{"formula": "CSe2", "sg": "Cmce", "case": "at 1.5 GPa", "xc": "r²SCAN+rVV10", "atomic volume [Å^3/atom]": 25}
{"formula": "tetragonal Sc-Zn-Cd-Ga compound Sc4ZnCdGa2", "sg": "P4/mmm", "xc": "SevenNet-0 (machine-learned potential)", "atomic volume [Å^3/atom]": 20}
{"formula": "Ca2TaCo4Si3", "sg": "P-4m2", "xc": "SevenNet-0 (machine-learned potential)", "bulk elastic modulus [GPa]": 122}
{"formula": "NpCl3", "sg": "P63/m", "xc": "r²SCAN+SOC", "calculated energy band gap [eV]": 0.9}
{"formula": "URh2Ge2", "sg": "I4/mmm", "case": "+2.4% uniaxial strain along [100]", "xc": "DFT (PBEsol)", "net spin moment [μ_B/atom]": 0.0}
{"formula": "trigonal Li3AcAs2 (lithium actinium arsenide)", "sg": "P-3m1", "xc": "SevenNet-l3i5 (machine-learned potential)", "atomic volume [Å^3/atom]": 21}
{"formula": "trigonal InSbSSe2", "sg": "P3m1", "case": "+1% uniaxial strain along [11-20], other dimensions held", "xc": "HSE06+D3(BJ)", "me* [m0]": 0.17}
{"formula": "tetragonal Ba2Nb5O9 (barium niobium oxide)", "sg": "P4/mmm", "case": "+2.25% biaxial strain in the (100) plane, other dimensions held", "xc": "v2-sregTM", "average DOS within approximately ±0.4 eV of the Fermi level [states/eV per atom]": 0.202}
{"formula": "monoclinic PtVSe3Te", "sg": "Cm", "case": "+1% biaxial strain in the (100) plane", "xc": "r²SCAN+D3(BJ)", "remark": "doubtful: the average over energy may be far from the value at the Fermi level itself, and can even change the other way", "average DOS within approximately ±0.2 eV of the Fermi level [states/eV per atom]": 0.223, "spin polarization ratio near the Fermi energy [%]": 25.39}
{"formula": "orthorhombic W-Mo-Ir-Rh compound WMoIrRh", "sg": "Pmmm", "xc": "OFR2", "atomic volume [Å^3/atom]": 15}
{"formula": "Zn5SeTe4", "sg": "I-4m2", "xc": "DFT (LDA)", "hole effective mass mh* harmonically averaged over directions [m0]": 0.171}
{"formula": "trigonal Nb-Mo-Ru compound Nb4Mo3Ru2", "sg": "P-3m1", "xc": "hybrid DFT (HSE06)", "calculated energy band gap [eV]": 0.0}